Within DFT-PBEsol, the (001) surface of Y2Pt6Si (C2/m) (11.7 Å film) is found to have a density of states within about 0.2 eV of the Fermi energy of 0.413 states/eV per atom. Within DFT-PBEsol, the (11-20) surface of BaMgCu2 (R-3m) (6.8 Å film) (remark: doubtful) is found to have a density of states within about 0.2 eV of the Fermi energy of 0.512 states/eV per atom. The (10-10) surface of Ag5Cu (P-3m1) (12.3 Å film) was studied in DFT (LDA), where its density of states within about 0.2 eV of the Fermi energy equals 0.291 states/eV per atom. Within HISS, a thin (100)-oriented layer of AuMoV₂ (thickness: approx. 9 Å, indexing: ordered cell) (remark: doubtful: the cells may be in different spin or electronic states, so their differences needn't come from the stated change) is found to have a density of states within about 0.2 eV of the Fermi energy of 0.514 states/eV per atom. In₂AuNi₂(100) (P4/mbm) (10.3 Å slab) was studied in vdW-DF3-opt2, where its density of states within about 0.2 eV of the Fermi energy equals 0.576 states/eV per atom. PtLa₂Se (R3̄m) was studied in DFT-HSE06, where its density of states within about 0.2 eV of the Fermi energy equals 0.436 states/eV per atom. SnRuVTi(110) (F4̄3m) (11.1 Å slab) was studied in DFT-r2SCAN, where its density of states within about 0.2 eV of the Fermi energy equals 0.360 states/eV per atom, its spin polarization near the Fermi level equals 80.15 % and its max. atomic spin moment ms equals 2.625 Bohr magnetons. The (100) surface of Ni6SiS2 (I4mm) (3.5 Å film) was studied in SG4, where its density of states within about 0.2 eV of the Fermi energy equals 1.163 states/eV per atom.